Simulation summary

- RaBa₃SrO(O₂)₄ [P4/nmm, tetragonal], (001)-oriented surface: r2SCAN semilocal ionisation energy 4.60 eV, semilocal electron affinity 1.87 eV